harmonic transition-state theory on rev-vdW-DF2 gives the reaction cyclo[CH(SiH)CHCHCHCH]* → cyclo[CH(Si)CHCHCHCH]* + H* on Si-terminated HfSi(210) (axes b < c < a) (remark: this method missed its lab check on barriers) a log10 of the forward rate coefficient in s⁻¹ at 200 °C of 7.4, a log10 of the forward rate coefficient in s⁻¹ at 300 °C of 8.4, a log10 of the forward rate coefficient in s⁻¹ at 400 °C of 9.2 and a log10 of the site-normalized backward rate constant in s⁻¹ at unit coverages, 300 °C of 11.1.
r²SCAN+rVV10 predicts that the band of the bend of OH bonded to Si (mixed with the Si-O stretch of OH bonded to Si; motion of the slab's own bonds; the 3rd highest in wavenumber of 3 such; 3 modes per cell) on amorphous SiO2 with 4.1 OH per nm² (1.5 nm² cell) (remark: such values missed their lab check in r2SCAN+rVV10; one small patch, and a learned potential made the glass; less sure, as it couples to atoms that were held) has an intensity-weighted band center in the harmonic approximation of 857 1/cm.
LAK on r²SCAN geometries gives an O atom (neighbours Ga at 1.81 Å (which has 4 O), Ga at 1.86 Å (5 O), In at 2.35 Å (6 O); 2.6 Å from the defect) at interstitial H (charge -1; as H on metal; nearest metals In at 1.8 Å, In at 1.9 Å, In at 2.7 Å, In at 3.0 Å and Zn at 3.2 Å) in amorphous In-Ga-Zn oxide (In:Ga:Zn = 3:2:1) (remark: such values missed their lab check; a learned potential made the glass; usually not the lowest form at this charge) a C_Q(¹⁷O) of -4.26 MHz and a quadrupolar asymmetry of 0.59.
DFT (r2SCAN) predicts that the substitutional Co-Co pair on Cu sites in Cu (Fm-3m, cubic) (108 sites, pair separation 2.52 Å, site-to-site distance 2.53 Å, 4 host atoms adjacent to both, ferromagnetic (parallel) spins) (remark: this method missed its lab check on indium's pairs in Cu and Ag; a lower filling of the d orbitals may be missing) has an Eb (positive if bound) of 0.027 eV.